Simulation summary

Ruddlesden–Popper Sr3V2O7 by r2SCAN+U → cell volume per atom 13 Å³/atom
cesium tantalum telluride (CsTaTe3) (P63/mmc, no. 194) by r²SCAN → cell volume per atom 37 Å³/atom
barium manganese oxide (Ba9Mn2O9) (I4/mmm, no. 139) by r²SCAN → density ρ 5.87 g cm⁻³, energy above the lowest-energy combination of other phases 59 meV/atom, cohesive energy 4.94 eV per atom, density of states at the Fermi energy 0.15 per eV per atom
NbMo2Te5I (R3m, no. 160) by r2SCAN+rVV10 → computed E_gap 0.2 eV
Rb2Cr3Te2S2 (Fmm2, no. 42) by r2SCAN+rVV10 (remark: the magnetic order is undecided) → maximum atomic magnetic moment μ_max 3.31 μ_B, volume magnetization μ_0M 0.00 T, FM stabilisation energy against the most favourable competing order -220 meV per magnetic atom
magnesium zirconium oxide (Mg2Zr5O12) (P1, no. 1) by r²SCAN → ΔE_f -3.5 eV per atom
Na3Ni5O10Br2 (Cm, no. 8) by r2SCAN+rVV10 → cell volume per atom 14 Å³/atom
RaPtF6 (R-3) by r2SCAN+rVV10 → density ρ 7.64 g cm⁻³, cohesive energy 4.33 eV per atom
AlO(OH) (Cmc21) by HSE → computed E_gap 7.2 eV
strontium zirconium arsenide (SrZrAs2) (R-3m, no. 166) by HSE → net spin moment 0.0 μ_B/atom
strontium niobium oxide (SrNbO3) (Fd-3m, no. 227) by r²SCAN → ΔE_f -2.9 eV per atom
strontium iron scandium oxide (SrFeScO4) (P-1, no. 2) by r2SCAN+U+rVV10 → net spin moment 0.0 μ_B/atom
GdPd6Pt (Fm-3m) by GGA-PBE → cell volume per atom 16 Å³/atom
Ti6CuZn2 (I4/mmm) by r²SCAN → computed E_gap 0.0 eV
potassium phosphide (K2P3) (Fmmm, no. 69) by LAK → computed smallest direct band-gap energy E_g,dir 1.08 eV
RhSbSe (Pmn21, no. 31) by r2SCAN+D4 → cell volume per atom 21 Å³/atom
Ti-Fe-Co compound Ti4Fe5Co7 (P-43m, no. 215) by r²SCAN → net spin moment 1.4 μ_B/atom
Mg-Mn-Ni-Al compound MgMn2Ni4Al (P4/mmm, no. 123) by r²SCAN → cell volume per atom 12 Å³/atom
C3O3N3Cl3 (P1) by r2SCAN+D4 → cell volume per atom 16 Å³/atom
ScTa3BeC4 (P3m1) by r²SCAN → ΔE_f -0.6 eV per atom
manganese(IV) fluoride (MnF4) (Fdd2, no. 43) by HSE → computed E_gap 4.0 eV
lithium cadmium aluminum sulfide (LiCd2AlS4) (I-42m, no. 121) by HSE → net spin moment 0.0 μ_B/atom
barium lanthanum nickel oxide (Ba5LaNi2O10) (Fmm2, no. 42) by r2SCAN+U → ΔE_f -2.4 eV per atom
Th2N2S (P-3m1, no. 164) by GGA-PBE → cell volume per atom 19 Å³/atom
Rb2Ti(BO3)2 (R-3m, no. 166), non-spin-polarized by r2SCAN+rVV10 → ΔE_f -2.7 eV per atom
hafnium tantalum cobalt hydride (HfTaCo2H6) (Amm2, no. 38) by r²SCAN → maximum atomic magnetic moment μ_max 1.03 μ_B, volume magnetization μ_0M 0.00 T, absolute DOS spin polarization at E_F 0.0 %, FM stabilisation energy against the most favourable competing order -13 meV per magnetic atom
K2Co(CO3)2 (C2/m, no. 12) by GGA-PBEsol → maximum atomic magnetic moment μ_max 2.41 μ_B, volume magnetization μ_0M 0.00 T, FM stabilisation energy against the most favourable competing order -17 meV per magnetic atom
Nd4ZnGa3 (Im-3m) by r²SCAN → cell volume per atom 25 Å³/atom
NaSiON (Pca21, no. 29) by r²SCAN → net spin moment 0.0 μ_B/atom
strontium cerium fluoride (SrCeF6) (Amm2, no. 38) by r2SCAN+rVV10 → G-modulus 32 GPa, modulus of elasticity 84 GPa
silver manganese fluoride (Ag2MnF6) (P-31m, no. 162) by r2SCAN+U (remark: the magnetic order is undecided) → net spin moment 0.3 μ_B/atom
tin(II) sulfate (SnSO4) (C2221, no. 20) by GGA-PBE → computed smallest direct band-gap energy E_g,dir 3.88 eV